Simulation summary

Ti on Ga's site with added H near the interface of amorphous Al2O3 on amorphous InGa3Zn2O8, 2.2 Å into the amorphous InGa3Zn2O8 from interface 1 by HISS (remark: one site in one model; shallow levels aren't counted) => stable charge with the Fermi level at the VBM of amorphous InGa3Zn2O8 2 e, stable charge with the Fermi level at the CBM of amorphous InGa3Zn2O8 1 e
V_O with added S near the a-HfO2/a-InGa3Zn2O8 interface, d_int = 0.7 Å (in a-InGa3Zn2O8, from interface #1) by TASK (remark: one site in one model; shallow levels aren't counted; includes a wider rearrangement of the stack; its depth differs with its charge) => stable charge with the Fermi level at the VBM of amorphous InGa3Zn2O8 4 e, stable charge with the Fermi level at the CBM of amorphous InGa3Zn2O8 0.00 e